Computed values

C12H19N3O2 (P-1)
functional: r²SCAN+rVV10
C11: 22.7 GPa
C12: 5.1 GPa
C13: 6.3 GPa
C22: 27.5 GPa
C23: 9.4 GPa
C33: 26.8 GPa

orthorhombic In4Sr3 (Immm)
functional: DFT-r2SCAN
C11: 29.6 GPa
C12: 20.7 GPa
C13: 19.9 GPa
C22: 81.6 GPa
C23: 17.1 GPa
C33: 72.9 GPa

monoclinic GeO6PdSb (C2/c)
functional: DFT-r2SCAN
C44: 93.3 GPa
C55: 61.6 GPa
C66: 100 GPa
C15: 3.3 GPa
C25: 11.1 GPa
C35: 11.6 GPa

monoclinic CeCs2La2Se6 (C2/m)
functional: r²SCAN+rVV10
C46: 5.1 GPa